## diamond cubic silicon (Fd-3m, #227), Liᵢ, in its lowest form at each charge
DD-r2SCAN results
isotropic principal value of the elastic dipole (positive if it expands the crystal) (charge +1, Fermi level at the valence band top): 3.9 eV

## rock-salt titanium monocarbide, Pd_Ti
RPBE results
remark: not checked against measurements
isotropic principal value of the elastic dipole (positive if it expands the crystal): 1.8 eV